{"formula": "HfVN2", "sg": "P4/mmm", "xc": "DFT-PBEsol", "average DOS within approximately ±0.2 eV of the Fermi level [states/eV per atom]": 0.717, "mean magnitude of the group velocity on the Fermi surface [10⁵ m/s]": 4.262, "degree of spin polarisation around EF [%]": 34.66, "largest local spin magnetic moment μ_spin [μ_B]": 0.764}
{"formula": "PCl3", "sg": "R-3", "case": "at 1 GPa", "xc": "rSCAN", "effective mass of electrons [m0]": 1.64}
{"formula": "AlCl₃", "sg": "R3̄c", "xc": "AM05", "calculated energy band gap [eV]": 3.4}
{"formula": "Eu₂OI₂", "sg": "Ibam", "xc": "PBE+U", "net magnetic moment μ [μ_B/atom]": 2.8}